DFT results

We ran SevenNet-l3i5 (machine-learned potential) on γ-CuTi (-1.5% biaxial strain parallel to (110)) and found that its elastic strain energy is 4.969 meV/atom and its average of the two in-plane principal stresses (tension taken as positive) is -3.768 GPa.
When hexagonal ZnS (zinc sulphide) (#186) (+1% biaxial strain parallel to (0001)) is calculated with DFT (PBEsol), the elastic strain energy is 1.883 meV/atom and the average of the two in-plane principal stresses (tension taken as positive) is 1.553 GPa.
When Na3HF2 (Immm) (+1.6% uniaxial strain along [001], other dimensions held) is calculated with DFT-LDA, the elastic strain energy is 0.529 meV/atom and the uniaxial tensile stress (negative in compression) is 1.318 GPa.
We ran WC on rhombohedral perovskite lanthanum gallate (+2.4% biaxial strain parallel to (0001)) and found that its elastic strain energy is 15.06 meV/atom and its average of the two in-plane principal stresses (tension taken as positive) is 8.256 GPa.
When trigonal AlBNP (#156) (-3% strain along [1-100], no Poisson relaxation) is calculated with SCAN, the elastic strain energy is 13.52 meV/atom and the uniaxial tensile stress (negative in compression) is -12.72 GPa.
We ran PET-OMat-S (machine-learned potential) on tetragonal HfAg2LiNaS4 (#111) (-1% biaxial strain parallel to (001)) and found that its elastic strain energy is 1.069 meV/atom and its average of the two in-plane principal stresses (tension taken as positive) is -0.700 GPa.
We ran DFT (PBEsol) on monoclinic PbSnGe3Si3 (#6) (-0.8% biaxial strain parallel to (001)) and found that its elastic strain energy is 1.361 meV/atom and its average of the two in-plane principal stresses (tension taken as positive) is -1.123 GPa.
We ran r2SCAN meta-GGA on Ba2LaNbO6 (R-3) (-1.6% biaxial strain in the (0001) plane) and found that its elastic strain energy is 5.632 meV/atom and its average of the two in-plane principal stresses (tension taken as positive) is -3.467 GPa.